With rev-vdW-DF2 on r²SCAN+rVV10 geometries, we obtain for the reaction Si-CH3 + HBr → Si-Br + CH4 of one molecule with one Si-CH3 bond in organosilicate glass (SiCOH) with CH3/Si = 1 (Si<sub>22</sub>C<sub>22</sub>O<sub>33</sub>H<sub>66</sub> model) (for one 1.84 Å Si–C bond selected for low transition-state energy, attacked Si coordinated by 3 O and 1 C, leaving C by 3 H and 1 Si, at 111°, 111° and 112° to the breaking bond) (remark: barely checked against measurements; the glass is a bond-switching model; probably about 0.2 eV too low, to judge by coupled cluster on molecules) a transition-state energy relative to the gas-phase molecule and pristine glass of 0.98 eV and a reaction barrier measured from the molecule's most stable state beside the bond of 1.48 eV. With r²SCAN on r²SCAN+rVV10 geometries, we obtain for the reaction Sn-O + H2 → Sn-H + H-O of one molecule with one Sn-O bond in amorphous SnO<sub>2</sub> network (for one representative 2.03 Å Sn–O bond, attacked Sn coordinated by 6 O, leaving O by 3 Sn, at 107° and 127° to the breaking bond) (remark: barely checked against measurements; a learned potential made the glass; probably about 0.2 eV too low, to judge by coupled cluster on molecules; the search is unsure in glasses with a metal; reducing the cations instead may be far more favourable; the attacked bond doesn't fully break) a transition-state energy relative to the gas-phase molecule and pristine glass of 2.24 eV and a reaction barrier measured from the molecule's most stable state beside the bond of 1.76 eV. With r²SCAN on r²SCAN+rVV10 geometries, we obtain for the reaction Si-O + HF → Si-F + H-O of one molecule with one Si-O bond in amorphous Na<sub>2</sub>Si<sub>2</sub>O<sub>5</sub> network (for one representative 1.64 Å Si–O bond, attacked Si coordinated by 4 O, leaving O by 2 Si, Si–O–Si angle 130°) (remark: barely checked against measurements; a learned potential made the glass; other bonds change too; probably about 0.2 eV too low, to judge by coupled cluster on molecules; the search is unsure in glasses with a metal; the highest of 2 saddles) a transition-state energy relative to the gas-phase molecule and pristine glass of 0.85 eV. Calculations on the reaction Si-O + HCl → Si-Cl + H-O of one molecule with one Si-O bond in Si<sub>28</sub>B<sub>6</sub>P<sub>4</sub>O<sub>75</sub> glass (a borophosphosilicate with Si, B and P in the atomic proportions 14:3:2) (attack at Si 4-fold coordinated by O, leaving O linked to 1 B and 1 Si with a 140° bond angle, one 1.6 Å bond chosen for low product energy) with r²SCAN+rVV10 (remark: barely checked against measurements; the glass is a bond-switching model; probably about 0.2 eV too low, to judge by coupled cluster on molecules) yield a transition-state energy relative to the gas-phase molecule and pristine glass of 1.48 eV and a reaction barrier measured from the molecule's most stable state beside the bond of 1.90 eV. With r²SCAN+rVV10, we obtain for the reaction Ga-O + H2S → Ga-SH + H-O of one molecule with one Ga-O bond in amorphous Ga<sub>2</sub>O<sub>3</sub> network (averaged over 2 representative bonds) (remark: barely checked against measurements; a learned potential made the glass; probably about 0.2 eV too low, to judge by coupled cluster on molecules; the search is unsure in glasses with a metal; many such bonds gave no path; the molecule may have easier ways to react; at some sites the attacked bond doesn't fully break) a transition-state energy relative to the gas-phase molecule and pristine glass of 2.29 eV. With r²SCAN on r²SCAN+rVV10 geometries, we obtain for the reaction Se-Se + HCl → Se-Cl + H-Se of one molecule with one Se-Se bond in amorphous GeSe<sub>2</sub> network (averaged over 3 representative bonds) (remark: barely checked against measurements; a learned potential made the glass; probably about 0.2 eV too low, to judge by coupled cluster on molecules; many such bonds gave no path; at some sites the attacked bond doesn't fully break; at some sites the gap nearly closes, so one determinant may be unreliable) a transition-state energy relative to the gas-phase molecule and pristine glass of 1.66 eV and a reaction barrier measured from the molecule's most stable state beside the bond of 1.81 eV. Calculations on the etch step (*Si)2(*SiH)Si• + Cl2(g) → (*Si)2(*SiH)SiCl + Cl(g) (the dangling bond taking Cl from Cl2) on (100) silicon with a 2×1 dimer reconstruction and every dimer atom singly H-terminated (in-plane cell area of 1.18 nm²) with r²SCAN+rVV10 (remark: this method missed its lab check on barriers; semilocal DFT tends to lower or remove radicals' barriers; without the halogen atom's spin-orbit coupling) yield a transition-state energy minus the sum of the isolated reactant energies of -0.19 eV. With PBE0-D3(BJ) on r²SCAN+rVV10 geometries, we obtain for the reaction Mg-O + NH3 → Mg-NH2 + H-O of one molecule with one Mg-O bond in amorphous CaMgSi<sub>2</sub>O<sub>6</sub> network (a single representative Mg–O bond, 1.99 Å, whose attacked Mg has 5 O nearest neighbours and whose leaving O has 1 Si, 1 Mg and 1 Ca at angles of 101° and 114° to it) (remark: barely checked against measurements; a learned potential made the glass; other bonds change too; probably about 0.2 eV too low, to judge by coupled cluster on molecules; the search is unsure in glasses with a metal; the product is barely a minimum) a transition-state energy relative to the gas-phase molecule and pristine glass of 1.77 eV. Calculations on the reaction Si-N + CH3OH → Si-OCH3 + H-N of one molecule with one Si-N bond in amorphous SiOCN with 11% H (modelled as Si40O40N18C10H14) (at one 1.74 Å bond picked as typical, with the attacked Si bonded to 2 O and 2 N, and the leaving N to 3 Si at angles of 107° and 124° to the bond) with rev-vdW-DF2 on r²SCAN+rVV10 geometries (remark: barely checked against measurements; the glass is a bond-switching model; probably about 0.2 eV too low, to judge by coupled cluster on molecules) yield a transition-state energy relative to the gas-phase molecule and pristine glass of 1.85 eV and a reaction barrier measured from the molecule's most stable state beside the bond of 2.56 eV. With PBE0-D3(BJ) on r²SCAN+rVV10 geometries, we obtain for the reaction Si-Si + H2 → Si-H + H-Si of one molecule with one Si-Si bond in amorphous Si<sub>40</sub>O<sub>70</sub> (SiOₓ, x = 1.75) (2.37 Å bond (chosen for low TS and low product), Si attacked with 3 O and 1 Si neighbours, leaving Si with 3 O and 1 Si neighbours at 107°, 110° and 112° to the bond) (remark: barely checked against measurements; the glass is a bond-switching model; other bonds change too; probably about 0.2 eV too low, to judge by coupled cluster on molecules) a transition-state energy relative to the gas-phase molecule and pristine glass of 2.38 eV and a reaction barrier measured from the molecule's most stable state beside the bond of 2.51 eV. With r²SCAN on r²SCAN+rVV10 geometries, we obtain for the reaction Si-OH + H2S → Si-SH + H2O of one molecule with one Si-OH bond in SiO<sub>2</sub> (amorphous, Si:OH = 6:1, model formula Si<sub>36</sub>O<sub>75</sub>H<sub>6</sub>) (one representative site: d(Si–O) = 1.61 Å, ∠Si–O–H = 117°, attacked Si neighbors 4 O, leaving O neighbors 1 H + 1 Si) (remark: barely checked against measurements; the glass is a bond-switching model; probably about 0.2 eV too low, to judge by coupled cluster on molecules; the highest of 2 saddles; a higher saddle may lie on the way) a transition-state energy relative to the gas-phase molecule and pristine glass of 1.92 eV and a reaction barrier measured from the molecule's most stable state beside the bond of 1.84 eV. Calculations on the etch step (*N)3Si(NH2) + HCl(g) → (*N)2SiCl(NH2) + *NH (HCl breaking the Si-N back bond) on β-Si<sub>3</sub>N<sub>4</sub>(10-10) with surface group densities of 4.5 nm⁻² for NH<sub>2</sub> and 4.5 nm⁻² for NH (in-plane cell area of 1.32 nm²) with r²SCAN+rVV10 (remark: this method missed its lab check on barriers; a higher saddle may lie on the way; the saddle covers only a later part of the step) yield a transition-state energy minus the sum of the isolated reactant energies of 0.73 eV. With PBE0-D3(BJ) on r²SCAN+rVV10 geometries, we obtain for the reaction Zn-O + HF → Zn-F + H-O of one molecule with one Zn-O bond in amorphous Zn2SiO4 (at one 2.05 Å bond picked as typical, with the attacked Zn bonded to 4 O, and the leaving O to 1 Si and 2 Zn at angles of 104° and 116° to the bond) (remark: barely checked against measurements; a learned potential made the glass; other bonds change too; probably about 0.2 eV too low, to judge by coupled cluster on molecules; the search is unsure in glasses with a metal) a transition-state energy relative to the gas-phase molecule and pristine glass of 1.04 eV and a reaction barrier measured from the molecule's most stable state beside the bond of 1.17 eV. With r²SCAN on r²SCAN+rVV10 geometries, we obtain for the reaction Ge-S + H2 → Ge-H + H-S of one molecule with one Ge-S bond in amorphous GeS<sub>2</sub> network (one bond chosen for product stability, 2.14 Å long, coordination 3 S at the attacked Ge and 2 Ge at the leaving S, angle at that S 104°) (remark: barely checked against measurements; a learned potential made the glass; probably about 0.2 eV too low, to judge by coupled cluster on molecules; the attacked bond doesn't fully break) a transition-state energy relative to the gas-phase molecule and pristine glass of 1.24 eV and a reaction barrier measured from the molecule's most stable state beside the bond of 1.25 eV. With r²SCAN on r²SCAN+rVV10 geometries, we obtain for the reaction As-Se + NH3 → As-NH2 + H-Se of one molecule with one As-Se bond in amorphous As<sub>2</sub>Se<sub>3</sub> network (for one representative 2.41 Å As–Se bond, attacked As coordinated by 3 Se, leaving Se by 2 As, As–Se–As angle 94°) (remark: barely checked against measurements; a learned potential made the glass; probably about 0.2 eV too low, to judge by coupled cluster on molecules; a higher saddle may lie on the way) a transition-state energy relative to the gas-phase molecule and pristine glass of 1.67 eV. With RPBE//r²SCAN+rVV10, we obtain for the ligand transfer F* + Zn(CH3)2 → CH3* + ZnF(CH3), which hands CH3 to a top In atom (originally bonded to 3 O and 3 F) on In<sub>2</sub>O<sub>3</sub>(111) (bixbyite, Ia-3, fluorinated surface, 3.4 F/nm²) (cell area 1.78 nm²) (remark: r2SCAN+rVV10 missed its lab check on barriers; a higher saddle may lie on the way; the barrier may be largely the molecule's release from another site) a relative energy of the transition state, with the separated reactants as zero of 1.34 eV and a reverse barrier from the adsorbed products of 0.91 eV.